Task: estimate the PBEsol result for PtAuAg2 in P-6m2.
Answer: energy of formation -0.04 eV/atom